crystal & case & theory & remark & result \\
\hline
reaction Ti(N(CH3)2)* + H* → Ti* + HN(CH3)2* on Al-terminated γ-TiAl(110) & - & r²SCAN+rVV10//rev-vdW-DF2 & this method puts whole depositions too far uphill; the energy of spin polarization is rev-vdW-DF2's; the slab's lower magnetic state isn't used & reaction energy (each species adsorbed separately) 1.05 eV \\
the reaction BH2OH* → BH2* + OH* on Mo(321) & - & RPBE//rev-vdW-DF2 & not checked against measurements & reaction energy (each species adsorbed separately) -1.18 eV \\
amorphous SiO$_2$ with 4.1 OH/nm² & reaction O-H* + (O)2Zr(NMe2)2* → (O)3Zr(NMe2)* + HNMe2 (later ligand exchange; following O-H* + Zr(NMe2)4 → O-Zr(NMe2)3* + HNMe2 and then O-H* + O-Zr(NMe2)3* → (O)2Zr(NMe2)2* + HNMe2; the grafted Zr is bonded to two O of the surface), 1.45 nm² cell & ωB97M-V//r²SCAN+rVV10 & not checked against measurements; one patch of a glass that a learned potential made & reaction energy (to the separated products, at the best site found) -0.01 eV \\
loss of one F atom from adsorbed SiH$_2$F to the Rh(211) surface, leaving SiH$_2$* and F* & - & RPBE//rev-vdW-DF2 & not checked against measurements; a bond is so stretched that an adsorbate may be little more than its pieces & reaction energy (each species adsorbed separately) 0.63 eV \\
the reaction Ir(acac)3* + O* → Ir(acac)2* + CH3C(O)2CHC(CH3)O* on Ir(211) & acac: acetylacetonate & rev-vdW-DF2 & this method puts whole depositions too far uphill & reaction energy (each species adsorbed separately) -2.20 eV \\
bond scission of adsorbed Al(C$_2$H$_5$)$_2$Br that gives Al(C$_2$H$_5$)Br* and C$_2$H$_5$* on the Al-terminated (110) surface of Al$_3$Ta & - & r²SCAN+rVV10//rev-vdW-DF2 & this method puts whole depositions too far uphill & reaction energy (each species adsorbed separately) 0.33 eV \\
hydroxylated m-ZrO$_2$($\bar{1}$11) (4.5 bridging OH nm⁻²) & reaction O-H* + ZrCp(NMe2)3 → O-Zr(NMe2)3* + CpH (first ligand exchange), 1.33 nm² cell & ωB97M-V//r²SCAN+rVV10 & not checked against measurements & reaction energy (from the separated reactants to the separated products) -2.43 eV; reaction energy (from the separated reactants to the adsorbed products, before desorption) -3.20 eV; desorption energy of the gaseous product 0.77 eV \\
hydrogen-terminated silicon (110) surface with one H atom on each topmost Si & reaction Si-H* + SiMe3(NMe2) → Si-SiMe3* + HNMe2 (SiMe3(NMe2) = (dimethylamino)trimethylsilane), 1.25 nm² cell & r²SCAN+rVV10 & not checked against measurements & reaction energy (from the separated reactants to the adsorbed products) 0.04 eV; reaction energy (from the separated reactants to the separated products) 0.37 eV; desorption energy of the gaseous product 0.33 eV \\
bare W(110) slab & reaction Ru(tmm)(CO)3 → C7H5O3Ru* + H* (by C-H scission; Ru(tmm)(CO)3 = tricarbonyl(trimethylenemethane)ruthenium) at a full inhibitor layer of pyridine (bound by pyridine → C5H4N* + ½ H2; 4.7 per nm²), less one molecule per cell,, 1.48 nm² cell & r²SCAN+rVV10 & not checked against measurements; the inhibitors move aside, over an unknown barrier & reaction energy (from the separated reactants to the adsorbed products) -1.02 eV \\
reaction Al(EtCp)I2* → Al(EtCp)I* + I* on Al/Co-terminated CoAl(110) & - & r²SCAN+rVV10//rev-vdW-DF2 & this method puts whole depositions too far uphill; a bond is so stretched that an adsorbate may be little more than its pieces; the slab's lower magnetic state isn't used & reaction energy (each species adsorbed separately) -0.09 eV \\
reaction Mo(N(CH3)2)3(NH2)* → Mo(N(CH3)2)3* + NH2* on Mo/N-terminated β-Mo2N(001) & - & RPBE//rev-vdW-DF2 & this method puts whole depositions too far uphill & reaction energy (each species adsorbed separately) -0.63 eV \\
stepped 4H-SiC(000$\bar{1}$) surface with bilayer steps, H-terminated except at the reaction site & reaction Br* + H* → HBr(g) (recombinative desorption) at two neighbouring atoms of a step's edge (Si-Br and Si-H), 2.62 nm² cell & rev-vdW-DF2//r²SCAN+rVV10 & not checked against measurements & reaction energy (to the adsorbed products, before desorption) 3.74 eV \\
reaction CH$_3$N(CH$_3$)CHO* + O* → CH$_3$N(CH$_3$)CO* + OH* on the Cu(111) surface & - & r²SCAN+rVV10//rev-vdW-DF2 & not checked against measurements & reaction energy (each species adsorbed separately) -0.28 eV \\
decomposition of adsorbed CNH$_2$ to adsorbed NH$_2$ and adsorbed atomic carbon on the Ru(0001) surface & - & RPBE//rev-vdW-DF2 & not checked against measurements & reaction energy (each species adsorbed separately) -0.03 eV \\
elementary step *N(CH$_3$)$_2$ → *CH$_3$NCH$_2$ + *H over Sc/Si-terminated ScSi(010) (lattice parameters ordered c < a < b) & - & optB88-vdW//rev-vdW-DF2 & not checked against measurements; the program warned about an electronic state & reaction energy (each species adsorbed separately) 0.25 eV \\
amorphous Si2N2O with 1.7 NH2, 3.4 OH and 3.4 NH per nm² & reaction O-H* + Hf(NMe2)4 → O-Hf(NMe2)3* + HNMe2 (with further changes of bonds; Hf(NMe2)4 = tetrakis(dimethylamido)hafnium), 1.18 nm² cell & ωB97M-V//r²SCAN+rVV10 & not checked against measurements; its edge-sharing tetrahedra may be unusually reactive; one patch of a glass that a learned potential made; the slab has a lower form & reaction energy (from the separated reactants to the separated products, with the surface annealed) -2.09 eV \\
reaction Al(CH$_3$)* + H* → Al* + CH$_4$* on Al/Ni-terminated NiAl(110) & - & rev-vdW-DF2 & this method puts whole depositions too far uphill & reaction energy (each species adsorbed separately) 0.68 eV \\
Zr$_2$Al$_2$O$_7$ (amorphous) & reaction Al-O + NH3 → Al-NH2 + H-O of one molecule with one Al-O bond, at one 1.85 Å bond picked as typical, with the attacked Al bonded to 6 O, and the leaving O to 2 Al and 1 Zr at angles of 111° and 114° to the bond & r²SCAN on r²SCAN+rVV10 geometries & the same calculation in r2SCAN+rVV10 missed its lab check on reaction energies; a learned potential made the glass; other bonds change too; the search is unsure in glasses with a metal; the attacked bond doesn't fully break & reaction energy (from the free gas and the empty glass, negative if favourable) 1.77 eV \\
amorphous SiCN:H with a hydrogen content of 39 at.% (simulation cell Si$_{36}$N$_{22}$C$_{28}$H$_{54}$) & reaction Si-CH3 + H2S → Si-SH + CH4 of one molecule with one Si-CH3 bond, at one 1.85 Å bond picked as typical, with the attacked Si bonded to 1 H, 2 N and 1 C, and the leaving C to 3 H and 1 Si at angles of 110°, 111° and 111° to the bond & PBE0-D3(BJ) on r²SCAN+rVV10 geometries & the same calculation in r2SCAN+rVV10 missed its lab check on reaction energies; the glass is a bond-switching model & reaction energy (from the free gas and the empty glass, with the by-product removed to the gas, negative if favourable) -0.88 eV \\
amorphous HfO$_2$ with 6.7 OH/nm² & reaction O-H* + Hf(NMe2)4 → O-Hf(NMe2)3* + HNMe2 (Hf(NMe2)4 = tetrakis(dimethylamido)hafnium) at a full inhibitor layer of bis(dimethylamino)dimethylsilane (bound by SiMe2(NMe2)2 + H* → SiC4H12N* + C2H7N; 1.7 per nm²), 1.19 nm² cell & HSE06-D3(BJ)//r²SCAN+rVV10 & not checked against measurements; includes a rearrangement of the surface; one patch of a glass that a learned potential made & reaction energy (from the separated reactants to the adsorbed products) -1.28 eV; reaction energy (from the separated reactants to the separated products) -0.67 eV \\
the reaction CCCCC* → CCCC* + C* on Si-terminated NbSi2(10-12) & - & RPBE//rev-vdW-DF2 & not checked against measurements & reaction energy (each species adsorbed separately) -0.35 eV \\
methyl-terminated OSG (SiCOH) with Me/Si ≈ 0.67 (Si$_{27}$C$_{18}$O$_{45}$H$_{54}$ cell) & reaction Si-CH3 + HBr → Si-Br + CH4 of one molecule with one Si-CH3 bond, at one 1.84 Å bond picked as typical, with the attacked Si bonded to 3 O and 1 C, and the leaving C to 3 H and 1 Si at angles of 110°, 112° and 112° to the bond & r²SCAN+rVV10 & this method missed its lab check on reaction energies; the glass is a bond-switching model & reaction energy (from the free gas and the empty glass, with the by-product removed to the gas, negative if favourable) -0.99 eV \\
the reaction PF3* → PF2* + F* on Si-terminated tetragonal MoSi2(112) & - & rev-vdW-DF2 & not checked against measurements & reaction energy (each species adsorbed separately) -1.21 eV \\
β-Si$_3$N$_4$(0001) surface terminated with 6.0 OH nm⁻² and 6.0 NH nm⁻² & reaction O-H* + Hf(NMe2)4 → O-Hf(NMe2)3* + HNMe2 (Hf(NMe2)4 = tetrakis(dimethylamido)hafnium) at a full inhibitor layer of (dimethylamino)trimethylsilane (bound by SiMe3(NMe2) + H* → SiC3H9* + C2H7N; 2.0 per nm²), less one molecule per cell,, 1.50 nm² cell & optB88-vdW//r²SCAN+rVV10 & not checked against measurements; the slab has a lower form & reaction energy (from the separated reactants to the adsorbed products) -2.65 eV; reaction energy (from the separated reactants to the separated products) -2.16 eV \\